Calculated properties

Within r2SCAN meta-GGA, Zr$_{5}$Nb (#65) is found to have a volume of 22.3 Å³/atom. Within r2SCAN meta-GGA, Cs$_{2}$NbF$_{6}$ (#164) is found to have a bulk modulus of 26 GPa.